amorphous In-Zn oxide (In:Zn = 1:5), Zn atom (bonded to 4 O; 2.92 Å from the defect) at interstitial H (charge -1; as a hydroxyl; nearest metals Zn at 2.4 Å, Zn at 2.4 Å, Zn at 2.6 Å, Zn at 2.8 Å and Zn at 2.9 Å) / r2SCAN (remark: not checked against measurements; a learned potential made the glass; it may ionize in a larger cell; metals trap two of the electrons, and in HSE06 such forms are almost never as stable as charge +1; includes a lasting rearrangement of the glass; without the cell's charged background, about 0.2 eV higher per unit of positive charge; with the core hole its sign may differ) / Zn 1s BE shift (initial state only) vs. mean Zn BE of the defect-free film: 0.17 eV / initial-state Zn 1s core-level shift (CLS) from the same atom's binding energy in the pristine structure: -0.12 eV
amorphous SiOₓ with x = 1.75 (modelled as Si40O70), reaction Si-O + HF → Si-F + H-O of one molecule with one Si-O bond, at one 1.65 Å bond picked for a low transition state, with the attacked Si bonded to 3 O and 1 Si, and the leaving O to 2 Si at an angle of 135° to the bond / transition-state theory on r2SCAN+rVV10 (remark: not checked against measurements; the glass is a bond-switching model; may be several orders of magnitude too high; no tunnelling or back reaction) / log10(k/s⁻¹) at 25 °C, with the molecule already next to the bond: 1.9 / log₁₀ of the pseudo-first-order rate constant per bond in s⁻¹, in equilibrium with gas at 1 bar and 25 °C: 1.9